AlPt2Ti, (110)-oriented slab, roughly 8 Å in thickness, outermost Al sites occupied by In
functional: r²SCAN
magnetization M: 0.2 μB per atom

Sc2Se (space group Pnma), (100) surface plane, 14.4 Å thick
functional: vdW-DF3-opt1
workfunction: 3.7 eV

KFeCl3 (space group C2/m)
functional: GGA-PBEsol
ΔHf: -1.2 eV atom⁻¹

Al3As6B2In (space group P1), mercury atom occupying a boron lattice site (HgB) (site 1 of 2), 1/4 substitution
functional: r²SCAN
remark: doubtful: a reported test of magnetic order or of stability may not show what is said of it
energy of substitution: -0.7 eV

reznitskyite (CaFMgO4V), silver atom occupying a calcium lattice site (Ag_{Ca}), 1/4 substitution
functional: HSE
computed largest energy gap near the Fermi level: 2.803 eV
computed gap between the highest occupied and lowest unoccupied levels: 2.237 eV
total spin moment per cell: 1 Bohr magnetons
largest atomic spin magnetic moment: 0.533 Bohr magnetons

Pb4S3Se (space group P2/m), neutral selenium-on-sulfur antisite (SeS) (site 2 of 3), 32-atom simulation cell, with respect to the elemental phases
functional: DFT-LDA
remark: doubtful: it includes the strain energy of another functional's geometry
defect formation enthalpy ΔHf: 0.1 eV

Ca2GeP2 (space group Cmc21), neutral P-on-Ge antisite, 30-atom cell, from the pure elements
functional: PBEsol+D3
remark: doubtful: it includes the strain energy of another functional's geometry
defect formation enthalpy ΔHf: 0.5 eV

CaSb (space group R3m), (11-20) surface plane, 9.7 Å thick
functional: HISS
remark: doubtful: it includes the strain energy of another functional's geometry
surface energy: 0.7 J m-2

Cd4PbSeTe4 (space group Fmmm)
functional: r²SCAN
average DOS within approximately ±0.4 eV of the Fermi level: 0.313 states/eV per atom

Bi2SeTe2 (space group Cm)
functional: SevenNet-0+D3(BJ) (machine-learned potential)
shear modulus (VRH average): 10.99 GPa
Hill-averaged Young's modulus: 29.94 GPa
Bi2Te3–Bi2Se3 mixing energy (R3m endmembers as reference): 3.368 meV/atom
ν_VRH: 0.362

Pd2SrZr (space group P4/mmm), (110) surface plane, 7.2 Å thick
functional: HSE
remark: doubtful: it includes the strain energy of another functional's geometry
surface energy: 0.8 J m-2

GaO3Y (space group C2/c), neutral missing oxygen atom (VO) (site 1 of 3), 40-atom simulation cell, with respect to the elemental phases
functional: DFT-LDA
remark: doubtful: it includes the strain energy of another functional's geometry
defect formation enthalpy ΔHf: 5.5 eV

CdMgSSe (space group Pmc21), (010) surface plane, 21.5 Å thick
functional: PBEsol+D3
remark: doubtful: it includes the strain energy of another functional's geometry
surface energy: 0.6 J m-2

Bi2CdCu2Sn (space group P-4m2)
functional: BLYP
cell volume per atom: 26 Å³ per atom

SbScSe2Te, neutral missing selenium atom (VSe) (next to 2 Sb and 1 Sc) in a sheet, 30-atom host supercell
functional: DFT-LDA
computed largest energy gap near the Fermi level: 0.231 eV
computed gap between the highest occupied and lowest unoccupied levels: 0.231 eV

AgCa3Pd2 (space group P4/mmm), (110) surface plane, 10.0 Å thick
functional: r²SCAN
workfunction: 2.9 eV